* Ag1 Cl5 Na4 (Immm): an optimally tuned hybrid (PBE-based, with a spin-orbit correction) computed excess of the least direct gap over the band gap, by the optimally tuned hybrid 0.47 eV
* Y4Ti3SnO14 (R-3m): an optimally tuned hybrid (PBE-based, with a spin-orbit correction) computed excess of the least direct gap over the band gap, by the optimally tuned hybrid 0.00 eV
* O14 Pb1 Ti3 Y4 (R-3m): an optimally tuned hybrid (PBE-based, with a spin-orbit correction) computed excess of the least direct gap over the band gap, by the optimally tuned hybrid 0.06 eV
* Ba1 Ge7 N10 (Pc): an optimally tuned hybrid (PBE-based, with a spin-orbit correction) computed excess of the least direct gap over the band gap, by the optimally tuned hybrid 0.10 eV
* Ba2 O5 Sc2 (Ima2): an optimally tuned hybrid (PBE-based, with a spin-orbit correction) computed excess of the least direct gap over the band gap, by the optimally tuned hybrid 0.00 eV
* Ba3 La4 O9 (R3): an optimally tuned hybrid (PBE-based, with a spin-orbit correction) computed excess of the least direct gap over the band gap, by the optimally tuned hybrid 0.00 eV
* boron monoselenide (R-3m): an optimally tuned hybrid (PBE-based, with a spin-orbit correction) computed excess of the least direct gap over the band gap, by the optimally tuned hybrid 1.47 eV
* Ge1 I1 K1 O6 (P312): an optimally tuned hybrid (PBE-based, with a spin-orbit correction) computed excess of the least direct gap over the band gap, by the optimally tuned hybrid 0.11 eV